transition-state theory on r²SCAN+rVV10 (no better than guessing on published processes) predicts that the initial uptake of tricarbonyl(trimethylenemethane)ruthenium after the inhibitor butylphosphonic acid (100 Pa; a full layer wherever it stays) on bare Ru(0001) versus amorphous HfO2 with 6.7 OH per nm² (precursor at 10 Pa) (remark: this method missed its lab check on sticking probabilities; first steps on ideal surfaces, not a film's selectivity; one patch of a glass that a learned potential made; this approach missed its lab check on selectivity; uptake on HfO2 may be too high; uptake on Ru(0001) is rough) has a base-10 logarithm of the uptake rate on Ru(0001) relative to HfO2 at 150 °C of -48.4 and a base-10 logarithm of the uptake rate on Ru(0001) relative to HfO2 at 250 °C of -39.3.